Computed values

SrNiCuSi in P-6m2 was studied in r²SCAN, where its calculated band gap equals 0.0 eV.
TaTi2Ni3Al18 in C2 was studied in r²SCAN+rVV10 (remark: doubtful: it includes the strain energy of another functional's geometry), where its energy of mixing from TiNiAl6 and TaNiAl6 in the C2 structure equals 0.798 meV/atom.
RbCdBiBr5Cl in P1 was studied in HSE06, where its energy of mixing from RbCdBiBr6 and RbCdBiCl6 in the P312 structure equals 0.018 meV/atom.
Within PBEsol, S_{Se} (site 2 of 4) in TlSbSe2 in P1 (1 in every 24 substituted) is found to have a substitution energy of 0.0 eV.
The (100) surface of Cu5Ge in C2/m (3.8 Å film) was studied in SG4 (remark: doubtful), where its work function equals 4.1 eV.
A (100) slab of MgLu2Ge2 in P4/mbm (slab thickness = 14.1 Å) was studied in LDA, where its density of states within about 0.2 eV of the Fermi level equals 0.381 states/eV per atom.
A (010) slab of Ba3Al2GeSi in Imm2 (slab thickness = 12.5 Å) was studied in HSE06, where its calculated band gap equals 0.0 eV.
Within WC, a (11-20) slab of Ag6Cu in R-3m (slab thickness = 4.3 Å) (remark: doubtful) is found to have a density of states within about 0.2 eV of the Fermi level of 0.404 states/eV per atom.
V_{Se}^0 (site 5 of 6) in MgCd2Zn3Se6 in P3m1 (36-site supercell, all Δμ = 0 relative to the elemental phases) was studied in r²SCAN, where its defect formation energy equals 3.9 eV.
Experimentally, MgTiO3 (R-3) has a band gap of 3.7 eV (298 K). Within B3PW91, lithium niobate-type MgTiO3 is found to have a calculated widest gap near the Fermi level of 5.287 eV and a calculated gap between filled and empty levels of 5.287 eV.
Within GAM, a (10-10) slab of Ti2Si in P-62m (slab thickness = 5.9 Å) (remark: doubtful: it includes the strain energy of another functional's geometry) is found to have a surface energy of 2.9 J/m2.
Within GLLB-SC, the (010) surface of GaAlAsSb in Pmc21 (21.6 Å film) is found to have a calculated band gap of 0.7 eV.
Within N12, K_{In}^0 (site 2 of 2) in CsKIn2I4 in P2/m (32-site supercell, all Δμ = 0 relative to the elemental phases) (remark: doubtful: it includes the strain energy of another functional's geometry) is found to have a defect formation energy of -2.1 eV.
Ti_{Sn} in IrSn in P-3m1 (1 in every 18 substituted) was studied in SOGGA (remark: doubtful: it includes the strain energy of another functional's geometry), where its substitution energy equals 0.1 eV.
Zr6MnBi2 in P-62m was studied in r²SCAN (remark: doubtful), where its volume equals 23 Å³/atom.
Within HSE06+D3, ordered Sb2Se0.5Te2.5 in Cm is found to have a lattice constant a of 7.304 Å, a lattice constant b of 4.217 Å and a lattice constant c of 20.38 Å.
Within PBEsol, F substituting for B in AlB2-type YB2 in P6/mmm (1 in 36) is found to have a density of states within about 0.4 eV of the Fermi level of 0.330 states/eV per atom.
SrSn4 in Cmcm was studied in r²SCAN, where its energy of formation equals -0.3 eV/atom.
TiTaNb in I4mm was studied in PET-OMAD-S (machine-learned potential), where its energy of formation equals 0.0 eV/atom.
Within LDA, a (11-20) slab of SrAuAg2 in R3m (slab thickness = 7.0 Å) is found to have a surface energy of 1.2 J/m2.
A (10-11) slab of Fe3AlGe in R-3m (slab thickness = 4.2 Å) was studied in HISS, where its calculated band gap equals 0.0 eV.
A neutral Cu interstitial in Zn2Cr3AlSe8 in R-3m (28-atom cell) was studied in r²SCAN, where its largest shift of a host atom equals 0.311 Å.
Within PBEsol, Rh_{Y}^0 (site 1 of 2) in MgY3Ir2RhZn2 in Amm2 (periodic cell with 36 atoms) is found to have a density of states within about 0.4 eV of the Fermi level of 0.477 states/eV per atom.
Within MS-PBEl, Pd_{Nb} in NbAu2 in P6/mmm (1 in every 9 substituted) (remark: doubtful: it includes the strain energy of another functional's geometry) is found to have a substitution energy of 1.2 eV.
RuCo3 in P-3m1 was studied in PBEsol, where its energy of formation equals 0.1 eV/atom.
The (100) surface of CaAu2In2 in I4/mmm (4.3 Å film) was studied in HISS (remark: doubtful: it includes the strain energy of another functional's geometry), where its surface energy equals 0.8 J/m2.
The (110) surface of CaSc4Ga5 in P4/mmm (9.5 Å film) was studied in r²SCAN+D3(BJ)-ATM+SOC, where its surface energy equals 1.2 J/m2.
A (100) slab of GaAl2PSb2 in Imm2 (slab thickness = 4.2 Å) was studied in MS1, where its electron affinity equals 3.6 eV.
Mg3Lu3Ir2Au in P-62m was studied in PET-MAD-S 1.6 (machine-learned potential), where its volume equals 20 Å³/atom.
Rb2KAt3 in P-3m1 was studied in r²SCAN, where its volume equals 52 Å³/atom.
Within PBEsol, a (10-10) slab of Ca6AuSb2 in P-62m (slab thickness = 14.2 Å) is found to have a surface energy of 0.6 J/m2.
V_{As}^0 (site 2 of 3) in Ga2AlAs3 in Cc (48-site supercell, all Δμ = 0 relative to the elemental phases) was studied in PET-MAD-S 1.6+D3(BJ) (machine-learned potential), where its defect formation energy equals 3.7 eV.